Compound	Method	Remark	Segregation energy referenced to the solute's lowest-energy site in bulk Rh (negative values favor segregation) [eV]
carbon diffusing along a symmetric Σ3 (112)[11̄0] tilt boundary in FCC rhodium	PBEsol	the same calculation in r2SCAN missed its lab check	-0.55